{"compound": "Al1 Ga2 P3", "space_group": "P3m1, trigonal", "system": "under biaxial strain of +2% in the (0001) plane, other dimensions fixed", "method": "PBEsol", "remark": "without LO-TO splitting", "top optical phonon [cm⁻¹]": 425}
{"compound": "WV2MoO10", "system": "sheet, -0.5% biaxial strain in its plane", "method": "PBE", "ionization potential [eV]": 5.69}